First-principles data

When YMgRhCu (space group F-43m) is calculated with r2SCAN, the CIELAB lightness L* is 77, the a* coordinate in CIELAB color space is 1, the CIE 1976 b* coordinate is 6 and the C*ab is 6.

When Mn2Sn (space group P63/mmc) is calculated with r2SCAN, the CIELAB lightness L* is 77, the a* coordinate in CIELAB color space is 3, the CIE 1976 b* coordinate is 5 and the C*ab is 6.